β-Si3N4(0001) with 6.0 NH2 and 6.0 NH per nm², reaction N-SiH(NMe2)2* + H → N-Si(NMe2)2* + H2 (hydrogen abstraction by a radical; following N-H* + SiH(NMe2)3 → N-SiH(NMe2)2* + HNMe2; the grafted Si is bonded to one NH of the surface), 1.50 nm² cell by r2SCAN+rVV10 (remark: not checked against measurements; no saddle was found) => activation barrier (from the start of the path) 0.00 eV, overall barrier (largest rise from any state to a later one, desorption included) 0.05 eV